Simulation summary

wurtzite GaN (#186), Mg–Mn complex (Mg_Ga–Mn_Ga), q = +1, S = 1, approx. Cs point group
functional: DD-PBE0 on HSE06 geometries
total spin-up minus spin-down population of the Ga atoms: 0.10 electrons
total spin-up minus spin-down population of the Mg atoms: 0.01 electrons
total spin-up minus spin-down population of the Mn atoms: 2.06 electrons
total spin-up minus spin-down population of the N atoms: -0.17 electrons

monoclinic Ga2O3, Hf–vacancy complex (Hf_Ga–V_Ga), charge 0, spin 1, on the Ga site with 4 O at a mean 1.84 Å and the Ga site with 4 O at a mean 1.84 Å, about C2h symmetry
functional: r2SCAN on HSE06 geometries
total spin-up minus spin-down population of the Ga atoms: -0.04 electrons
total spin-up minus spin-down population of the Hf atoms: 0.00 electrons
total spin-up minus spin-down population of the O atoms: 2.04 electrons